Computed values

SrGe2I6 (C2/m, #12), (001) in-plane biaxial strain of +1%; r2SCAN+rVV10; lattice parameter a: 18.79 Å; length of lattice vector b: 4.423 Å; cell parameter along the c axis: 8.755 Å; density: 4.632 g cm⁻³; ⟨dNN⟩: 3.033 Å; minimum distance from I to its nearest neighbors: 2.964 Å